r2SCAN+rVV10 gives the Pb₃Dy₅N(10-11) surface (P6₃/mcm, hexagonal) a surface formation energy of 1.25 J/m2.
r²SCAN gives the (10-12) surface of HoTa7O19 (P-6c2) a surface formation energy of 1.28 J/m2.